Calculated properties

formula & space group & system & theory & remark & net spin moment [μB per atom] & lab value \\
\hline
CoTeBr & Pmmn & - & MVS & - & 0.06 & - \\
MgSc2Co & P4/mmm & - & DFT-LDA & - & 0.06 & - \\
Mn2VS4 & C2/m & - & vdW-DF-cx & - & 1.45 & - \\
LaCe3Ni4Bi4 & P-43m & - & r²SCAN & - & 0.22 & - \\
V2CdBr6 & C2/m & ultrathin sheet, 1 monolayer & rVV10 & not the ground state & 0.67 & - \\
CrSeI & Pmmn & ultrathin sheet, 1 monolayer & rVV10 & - & 1.00 & - \\
Cs4RuO4 & - & film with its surfaces parallel to the (010) planes, thickness: approx. 13 Å, indexing: ordered cell, substitution: S for outermost O & HISS & doubtful: the cells may differ in a second way, such as a distortion that only some of them made, so their differences needn't come from the stated change & 0.22 & - \\
Ni3Fe3Cu2 & Cmmm & - & GGA-PBEsol & - & 1.24 & - \\
FePd8 & I4/mmm & (110) surface plane, film thickness 11.6 Å & r2SCAN+rVV10 & - & 0.69 & - \\
Ir3Co4 & Imm2 & - & r²SCAN & not the ground state & 1.19 & - \\
TlMnCl3 & Pnma & (001) surface plane, film thickness 7.2 Å & EV93 & - & 1.00 & - \\
Hf3VTe8 & R-3m & - & rev-vdW-DF2 & doubtful & 0.00 & - \\
HfMoSn2Se8 & C2/m & ultrathin sheet, 2L & r2SCAN+rVV10 & not the ground state & 0.16 & - \\
KLi2NiO2 & I4/mmm & - & HISS & - & 0.17 & - \\
InNiO3 & R3c & - & HSE & - & 0.20 & - \\
In2VO5 & Cmcm & - & HSE & - & 0.12 & - \\
Co2Ni3 & I4/mmm & (001) surface plane, film thickness 17.5 Å & r2SCAN+rVV10 & - & 1.19 & - \\
Ba2CuF6 & Cmce & - & HSE & - & 0.11 & - \\
Ti6Co7 & R-3m & (10-11) surface, 8.1 Å film & GGA-PBEsol & - & 0.00 & - \\
Fe4Pt2Ni & I4mm & - & r²SCAN & - & 1.76 & - \\
ZrFeSb & P63mc & - & GAM & - & 0.50 & - \\
FeNi2O4 & Fd-3m & - & MS2 & - & 0.57 & - \\
FeAu4 & - & (101) film, about 8 Å thick ({551} on the underlying cubic axes), with Cu for the outermost Au & GGA-PBEsol & - & 0.61 & - \\
Fe2Pt4Pd3 & C2/m & (001) surface, 15.4 Å film & GGA-PBEsol & - & 0.92 & - \\
MnAl & Pmma & (100) surface, 8.5 Å film & r²SCAN & - & 1.60 & - \\
Ag2Cu2TeO6 & C2/m & - & HSE & not the ground state & 0.18 & - \\
LaMoO4 & C2/c & - & GGA-PBEsol & - & 0.16 & - \\
MnGaGe & P4/nmm & - & DFT-LDA & - & 0.48 & saturation moment per atom = 0.553 μB (Cu2Sb type) \\
Fe3Co5 & P3m1 & (11-20) surface, 4.9 Å film & GGA-PBEsol & doubtful: the cells may differ in a second way, such as a distortion that only some of them made, so their differences needn't come from the stated change & 2.11 & - \\
Fe2Pd3Ni & C2/m & (100) surface plane, film thickness 11.8 Å & GGA-PBEsol & - & 1.33 & - \\
MnTe2S6 & C2/m & ultrathin sheet, 1 monolayer & DFT-LDA & - & 0.33 & - \\
VO2 & I4/m & (100) surface, 15.0 Å film & HSE & - & 0.33 & - \\